Simulation summary

Crystal & Space group & Functional & Width of the energy range where the principal components of Re ε differ in sign [eV] & avg. Im ε$_{inter}$ for λ from 800 to 2500 nm \\
\hline
Sr2Ni2Ir & Immm & r²SCAN & 0.11 & 23 \\
Zn$_4$AgIrLa$_2$ & Amm2, orthorhombic & r²SCAN & 0.00 & 39 \\
Al$_6$GaZn & P4/mmm, tetragonal & r²SCAN & 0.00 & 59 \\
Ga$_2$ZnAg$_4$Mg$_2$ & C2/m, monoclinic & r²SCAN & 0.00 & 65 \\
IrRhCr$_2$ & Cmmm, orthorhombic & r²SCAN & 0.00 & 56 \\
Zr$_4$C$_2$BiS & P$\bar{6}$m2, hexagonal & r²SCAN & 0.00 & 33 \\
Zn$_3$Pd$_2$Ca & Cmcm, orthorhombic & r²SCAN & 0.00 & 39 \\
GaPtSr$_2$ & R3m, rhombohedral & r2SCAN+rVV10 & 0.00 & 19 \\
Pb$_2$HgY & P4/mmm, tetragonal & r²SCAN & 0.00 & 37 \\
La$_6$SeCl$_8$ & R$\bar{3}$, rhombohedral & r2SCAN+rVV10 & 1.16 & 7.2 \\
SnZn$_2$Pd$_4$Mg & P4/mmm, tetragonal & r²SCAN & 0.00 & 21 \\
AgPd$_3$Ti$_8$ & P4/mmm, tetragonal & r²SCAN & 0.00 & 37 \\
Al$_2$Ag & P3m1, trigonal & r²SCAN & 0.00 & 88 \\
LaMg9Pt2 & I41/amd & r²SCAN & 0.00 & 54 \\
AgIn5Ga4 & P4/mmm & r²SCAN & 0.00 & 76 \\
Au$_4$Mg$_2$CaBa & R$\bar{3}$m, rhombohedral & r²SCAN & 0.00 & 27 \\
Ga$_{12}$RhMg$_6$ & R$\bar{3}$, rhombohedral & r²SCAN & 0.00 & 93 \\
GaAg$_2$Y$_3$ & P4/mmm, tetragonal & r²SCAN & 0.00 & 35 \\
Ga$_4$Au$_3$Ba$_2$Si & P$\bar{4}$m2, tetragonal & r²SCAN & 0.00 & 44 \\
PdIrYSi$_2$ & I$\bar{4}$m2, tetragonal & r²SCAN & 0.00 & 36 \\
Ga$_6$Ir$_4$Sr & P$\bar{6}$m2, hexagonal & r²SCAN & 0.00 & 52 \\
La$_3$Ge$_4$Si$_2$ & C2/m, monoclinic & r²SCAN & 0.00 & 36 \\
Ga$_2$Pt$_2$Ba & P4/nmm, tetragonal & r²SCAN & 0.00 & 39 \\
GaCu$_4$Mn & Cmmm, orthorhombic & r²SCAN & 0.00 & 19 \\
NaHg5 & Cmmm & r²SCAN & 0.00 & 18 \\
YAu8Al4 & I4/mmm & r²SCAN & 0.00 & 49 \\
Sr3Ag4Zn4 & Immm & r²SCAN & 0.00 & 40 \\
Ga$_2$ZnRh$_4$Ni & P4/mmm, tetragonal & r²SCAN & 0.00 & 32 \\
Sc5InGe2 & I4/mcm & r²SCAN & 0.00 & 33 \\
Al$_3$Ga$_6$Zn$_2$ & R$\bar{3}$m, rhombohedral & r²SCAN & 0.00 & 114 \\
Rh$_4$ZrHfMg$_2$ & P4/mmm, tetragonal & r²SCAN & 0.00 & 52 \\
Sr2Cu4AlSi & P-3m1 & r²SCAN & 0.32 & 20 \\